a-InGaZnO4 model prepared by cooling at 270 K/ps, O atom (bonded to 3 In and 1 Zn; 2.94 Å from the defect) at an O vacancy holding one H (charge -1; as H on metal; the missing O was bonded to 2 In and 2 Zn; nearest metals Zn at 1.9 Å, In at 2.0 Å, In at 2.5 Å, Zn at 2.8 Å and In at 3.5 Å)
functional: LAK on r2SCAN geometries
remark: such values missed their lab check; a learned potential made the glass; metals trap two of the electrons, and in HSE06 such forms are almost never as stable as charge +1; includes a lasting rearrangement of the glass
¹⁷O quadrupolar coupling constant C_Q: -1.17 MHz